DFT results

formula; space group; case; theory; result
V2AuGa; P4/nmm; 197Au Mössbauer spectrum; DFT (r2SCAN); "nuclear quadrupole splitting of Au -0.62 mm/s; principal EFG component V_zz at the Au site -5.86 ×10²¹ V/m²; (V_xx − V_yy)/V_zz at the Au site 0.00"
IrS4V2; C2/m; Mössbauer hyperfine parameters of 193Ir; DFT (r2SCAN); "nuclear quadrupole splitting of Ir 1.48 mm/s; principal EFG component V_zz at the Ir site 8.77 ×10²¹ V/m²; (V_xx − V_yy)/V_zz at the Ir site 0.75"
GaIrNi3; P2_1/c; Mössbauer hyperfine parameters of 193Ir; DFT (r2SCAN); "nuclear quadrupole splitting of Ir 1.17 mm/s; principal EFG component V_zz at the Ir site 7.03 ×10²¹ V/m²; (V_xx − V_yy)/V_zz at the Ir site 0.71"
AuCeFrSe3; Cmcm; Mössbauer hyperfine parameters of 197Au; r²SCAN+rVV10; "nuclear quadrupole splitting of Au -0.98 mm/s; principal EFG component V_zz at the Au site -9.23 ×10²¹ V/m²; (V_xx − V_yy)/V_zz at the Au site 0.01"
Au2Ga2YZn2; R-3m; Mössbauer hyperfine parameters of 197Au; DFT (r2SCAN); "nuclear quadrupole splitting of Au 1.99 mm/s; principal EFG component V_zz at the Au site 18.7 ×10²¹ V/m²; (V_xx − V_yy)/V_zz at the Au site 0.00"
AuIn2Ir2La5; P4/mbm; Mössbauer hyperfine parameters of 197Au; DFT (r2SCAN); nuclear quadrupole splitting of Au 0.03 mm/s
AuNi2Ti3; P-3m1; Mössbauer hyperfine parameters of 197Au; DFT (r2SCAN); "nuclear quadrupole splitting of Au -0.34 mm/s; principal EFG component V_zz at the Au site -3.23 ×10²¹ V/m²; (V_xx − V_yy)/V_zz at the Au site 0.00"
AgAu2MgZn2; P-3m1; Mössbauer hyperfine parameters of 197Au; DFT (r2SCAN); "nuclear quadrupole splitting of Au 1.02 mm/s; principal EFG component V_zz at the Au site 9.60 ×10²¹ V/m²; (V_xx − V_yy)/V_zz at the Au site 0.00"
AlAuTb; Pnma; Mössbauer hyperfine parameters of 197Au; DFT (r2SCAN); "nuclear quadrupole splitting of Au 1.21 mm/s; principal EFG component V_zz at the Au site 10.3 ×10²¹ V/m²; (V_xx − V_yy)/V_zz at the Au site 0.84"
CaAu4Ga4; P42/nmc; 197Au Mössbauer spectrum; DFT (r2SCAN); "nuclear quadrupole splitting of Au -1.38 mm/s; principal EFG component V_zz at the Au site -12.9 ×10²¹ V/m²; (V_xx − V_yy)/V_zz at the Au site 0.17"
HfCo2Ir; P4/mmm; 193Ir Mössbauer spectrum; DFT (r2SCAN); "nuclear quadrupole splitting of Ir -3.82 mm/s; principal EFG component V_zz at the Ir site -24.7 ×10²¹ V/m²; (V_xx − V_yy)/V_zz at the Ir site 0.00"
AuBr6Pa; P-1; Mössbauer hyperfine parameters of 197Au; r²SCAN+rVV10; "nuclear quadrupole splitting of Au -3.50 mm/s; principal EFG component V_zz at the Au site -32.4 ×10²¹ V/m²; (V_xx − V_yy)/V_zz at the Au site 0.34"
AuPbPr; P6_3/mmc; Mössbauer hyperfine parameters of 197Au; DFT (r2SCAN); "nuclear quadrupole splitting of Au 2.29 mm/s; principal EFG component V_zz at the Au site 21.6 ×10²¹ V/m²; (V_xx − V_yy)/V_zz at the Au site 0.00"
Au2Ba4Pd; C2/m; Mössbauer hyperfine parameters of 197Au; DFT (r2SCAN); "nuclear quadrupole splitting of Au 0.04 mm/s; principal EFG component V_zz at the Au site 0.36 ×10²¹ V/m²; (V_xx − V_yy)/V_zz at the Au site 0.88"
Cu2FeIrO4; P-3m1; Mössbauer hyperfine parameters of 193Ir; DFT (r2SCAN); "nuclear quadrupole splitting of Ir 0.78 mm/s; principal EFG component V_zz at the Ir site 5.07 ×10²¹ V/m²; (V_xx − V_yy)/V_zz at the Ir site 0.06"
MgIrSn3; C2/m; 193Ir Mössbauer spectrum; DFT (r2SCAN); "nuclear quadrupole splitting of Ir 1.15 mm/s; principal EFG component V_zz at the Ir site 7.09 ×10²¹ V/m²; (V_xx − V_yy)/V_zz at the Ir site 0.54"
AuLaPtY; Amm2; Mössbauer hyperfine parameters of 197Au; DFT (r2SCAN); "nuclear quadrupole splitting of Au 2.15 mm/s; principal EFG component V_zz at the Au site 20.2 ×10²¹ V/m²; (V_xx − V_yy)/V_zz at the Au site 0.19"
Ga6IrLa; P4/mmm; Mössbauer hyperfine parameters of 193Ir; DFT (r2SCAN); "nuclear quadrupole splitting of Ir 0.93 mm/s; principal EFG component V_zz at the Ir site 6.03 ×10²¹ V/m²; (V_xx − V_yy)/V_zz at the Ir site 0.00"
Ni14PtAu; Amm2; 197Au Mössbauer spectrum; DFT (r2SCAN); "nuclear quadrupole splitting of Au -1.35 mm/s; principal EFG component V_zz at the Au site -12.4 ×10²¹ V/m²; (V_xx − V_yy)/V_zz at the Au site 0.43"
HfIrNi; P6_3/mmc; Mössbauer hyperfine parameters of 193Ir; DFT (r2SCAN); "nuclear quadrupole splitting of Ir -3.62 mm/s; principal EFG component V_zz at the Ir site -23.5 ×10²¹ V/m²; (V_xx − V_yy)/V_zz at the Ir site 0.00"
AuFePd; Cmcm; Mössbauer hyperfine parameters of 197Au; DFT (r2SCAN); "nuclear quadrupole splitting of Au -0.30 mm/s; principal EFG component V_zz at the Au site -2.72 ×10²¹ V/m²; (V_xx − V_yy)/V_zz at the Au site 0.40"
Al2CuGaIr2Ti3; Amm2; Mössbauer hyperfine parameters of 193Ir; DFT (r2SCAN); "nuclear quadrupole splitting of Ir 3.13 mm/s; principal EFG component V_zz at the Ir site 19.9 ×10²¹ V/m²; (V_xx − V_yy)/V_zz at the Ir site 0.36"
AuBi8Pd3; R-3; Mössbauer hyperfine parameters of 197Au; r²SCAN+rVV10; "nuclear quadrupole splitting of Au 0.06 mm/s; principal EFG component V_zz at the Au site 0.56 ×10²¹ V/m²; (V_xx − V_yy)/V_zz at the Au site 0.00"
IrAu2Sn4; C2/m; 197Au Mössbauer spectrum; DFT (r2SCAN); "nuclear quadrupole splitting of Au -2.18 mm/s; principal EFG component V_zz at the Au site -20.4 ×10²¹ V/m²; (V_xx − V_yy)/V_zz at the Au site 0.18"
SrBiAuSe3; P21/m; 197Au Mössbauer spectrum; r²SCAN+rVV10; "nuclear quadrupole splitting of Au 3.43 mm/s; principal EFG component V_zz at the Au site 31.7 ×10²¹ V/m²; (V_xx − V_yy)/V_zz at the Au site 0.34"
PdAu2Bi6; P21/c; 197Au Mössbauer spectrum; r²SCAN+rVV10; "nuclear quadrupole splitting of Au 0.99 mm/s; principal EFG component V_zz at the Au site 8.96 ×10²¹ V/m²; (V_xx − V_yy)/V_zz at the Au site 0.48"
AlAu2Mg2; P4/mbm; Mössbauer hyperfine parameters of 197Au; DFT (r2SCAN); "nuclear quadrupole splitting of Au 0.80 mm/s; principal EFG component V_zz at the Au site 7.57 ×10²¹ V/m²; (V_xx − V_yy)/V_zz at the Au site 0.03"
IrMg4RhSn2; P-6m2; Mössbauer hyperfine parameters of 193Ir; DFT (r2SCAN); "nuclear quadrupole splitting of Ir -0.77 mm/s; principal EFG component V_zz at the Ir site -4.96 ×10²¹ V/m²; (V_xx − V_yy)/V_zz at the Ir site 0.00"
IrNbRhZn; I-4m2; Mössbauer hyperfine parameters of 193Ir; DFT (r2SCAN); "nuclear quadrupole splitting of Ir 1.16 mm/s; principal EFG component V_zz at the Ir site 7.51 ×10²¹ V/m²; (V_xx − V_yy)/V_zz at the Ir site 0.00"
Ir2Mg8Rh; Immm; Mössbauer hyperfine parameters of 193Ir; DFT (r2SCAN); "nuclear quadrupole splitting of Ir -1.52 mm/s; principal EFG component V_zz at the Ir site -9.02 ×10²¹ V/m²; (V_xx − V_yy)/V_zz at the Ir site 0.76"
Y2ScAuO; P4/mmm; 197Au Mössbauer spectrum; DFT (r2SCAN); "nuclear quadrupole splitting of Au 0.79 mm/s; principal EFG component V_zz at the Au site 7.42 ×10²¹ V/m²; (V_xx − V_yy)/V_zz at the Au site 0.00"
FeIrNiO6; P-31c; Mössbauer hyperfine parameters of 193Ir; DFT (r2SCAN); "nuclear quadrupole splitting of Ir 1.39 mm/s; principal EFG component V_zz at the Ir site 9.04 ×10²¹ V/m²; (V_xx − V_yy)/V_zz at the Ir site 0.00"